Simulation summary

| Compound | Symmetry | Theory | V/N [A^3/atom] |
|---|---|---|---|
| Ti5Si3C | P63/mcm | r2SCAN | 13.8 |
| Ca4Ag3Zn | Pmm2 | r2SCAN+rVV10 | 26.2 |